{"formula": "SnAu (110)", "sg": "Pm-3m", "case": "12.3 Å thick layer", "xc": "DFT-LDA", "near-Fermi-level density of states (DOS, window half-width ≈ 0.2 eV) [states/eV per atom]": 0.427}
{"formula": "Y2PdGe", "sg": "Amm2", "xc": "DFT (PBEsol)", "near-Fermi-level density of states (DOS, window half-width ≈ 0.2 eV) [states/eV per atom]": 0.523, "average v_F [10⁵ m/s]": 3.257}